Crystal, Theory, Remark, "Common logarithm of the rate constant of the forward reaction in s⁻¹ per site, at 200 °C and unit coverages", "Common logarithm of the rate constant of the forward reaction in s⁻¹ per site, at 300 °C and unit coverages", "Common logarithm of the rate constant of the forward reaction in s⁻¹ per site, at 400 °C and unit coverages", "log10 of the reverse rate constant in s⁻¹ at 300 °C, per site at unit coverages"
CH2CHCHCH + O → CH2CHCHC + OH reaction with all species adsorbed on Rh(111), harmonic transition-state theory on r²SCAN+rVV10//rev-vdW-DF2, the same calculation in rev-vdW-DF2 missed its lab check on barriers; the slab's lower magnetic state isn't used, 0.7, 2.9, 4.5, 2.6